Within HSE06 ΔSCF on r2SCAN+rVV10 geometries, a surface O atom (bonded to 2 Al, and to W of the adsorbate; 0.1 Å above the adsorbate-free surface's top heavy atom) beside intact adsorbed WF6 on bare non-crystalline Al2O3 (adsorbate coverage of 0.90 per nm²) (remark: its lab check passed, but had no case like this; one small patch, and a learned potential made the glass; partly dissociated, with a bond stretched by over 18%; at best metastable, as a reacted form is lower) is found to have an O 1s core ionization energy (relative to the vacuum level of the surface with no adsorbate, calibrated using one experimental peak) of 538.07 eV and a ΔBE(O 1s) vs. the substrate peak of 1.25 eV.

Within PBEsol ΔSCF on r2SCAN+rVV10 geometries, a W atom (bonded to 6 F) of intact adsorbed WF6 on fluorinated m-HfO2(-111) slab with 18.3 F atoms per nm² of surface (adsorbate coverage of 0.76 per nm²) (remark: its lab check passed, but had no case like this; the surface is metastable, as it has a lower form; its calibration, in a metal, may not carry over; a bond of the surface opens; less sure, as electrons probably drifted into a level that the hole pulls down; functionals disagree widely; less sure for a transition metal in a compound) is found to have a W 4f7/2 core ionization energy (relative to the vacuum level of the surface with no adsorbate, calibrated using one experimental peak) of 44.96 eV.

Within TASK, an O vacancy near the interface of amorphous Al2O3 on β-Ga2O3(-201) (1.4 Å into the amorphous Al2O3 from interface 1) (remark: one site in one model; shallow levels aren't counted; a lower structure may be missing) is found to have a thermodynamically stable charge state with Fermi level at the valence band edge of β-Ga2O3 of 2 e and a stable defect charge with Fermi energy at the conduction band bottom of β-Ga2O3 of 0.00 e.

Within r²SCAN, anatase TiO2 (I41/amd) with Si at 6.25% of the Ti positions and a dopant density of 1.8 × 10²¹ /cm³ (periodically doped with neutral impurities, r2SCAN cell parameters from before doping) (remark: not checked against measurements) is found to have a mean Δa/a_0 (free cell) of -0.511 %, a c-axis lattice strain upon cell relaxation of -0.498 %, a relative change in lattice parameter perpendicular to c at zero stress of -0.518 %, a (Δa/a)/N_dopant of -2.79 Å³ and a calculated bandgap shift caused solely by the dopants' lattice strain of 0.020 eV.

Within r²SCAN, sulfur interstitial migration in trinickel aluminide (Ni3Al) [Pm-3m, #221] (highest-energy transition state of 3D migration, S with 5 Ni and 2 Al neighbors, host Ni off-site) (remark: run without spin, though r2SCAN would give the crystal moments) is found to have a net Bader charge of sulfur of -0.89 e and a S Bader volume of 13.4 Å³.

Within r2SCAN+rVV10, one Kr atom in amorphous MgAl2O4 (at one cell's bottleneck, in a ring of 5 Al and 5 O atoms, centred 1.59 Å from the nearest atom of the undisturbed glass, closest contact Kr to O 2.54 Å, at the transition state) (remark: a learned potential made the glass; bonds of the glass change; a lower path may be missing; the top is approximate, as no saddle converged) is found to have a highest harmonic frequency of the guest (host atoms fixed) of 220 cm-1 and a 2nd highest harmonic eigenfrequency of the guest with the glass immobilised of 210 cm-1.

Ge-O bond breaking by HF2⁻(aq) in GeO2 modeled as a Ge(OH)F2-OGe(OH)3 cluster (associative pathway, 3 additional explicit waters, etchant concentration 1 mol/L) was studied in ωB97M-V/SMD//B3LYP-D4 (remark: this method missed its lab check), where its Gibbs energy of TS4 with respect to the separated reactants at 25 °C, step with Ge-F bond formation and H transfer equals -20.6 kJ mol⁻¹, its ΔG(separated reactants → adduct Int4) at 25 °C equals -55.0 kJ mol⁻¹, its ΔG‡ of TS5 measured from the separated reactants (H-transfer step, 25 °C) equals -42.3 kJ mol⁻¹, its Gibbs free energy at 25 °C of adduct intermediate Int5 referenced to the infinitely separated reactants equals -54.5 kJ mol⁻¹ and its G_rel of the 6th TS (Ge–O bond scission, T = 25 °C, zero at separated reactants) equals -33.0 kJ mol⁻¹.

An O atom (bonded to 2 In and 1 Ga; 2.43 Å from the defect) at an O vacancy (charge +2; the missing O was bonded to 4 In; nearest metals In at 1.8 Å, In at 2.3 Å, In at 2.5 Å, In at 2.8 Å and Ga at 3.5 Å) in a-In-Ga-O (cation ratio In:Ga = 2:1) was studied in r²SCAN (remark: such values missed their lab check; a learned potential made the glass; includes a lasting rearrangement of the glass), where its ¹⁷O quadrupolar coupling constant C_Q equals 4.40 MHz and its EFG tensor asymmetry equals 0.16.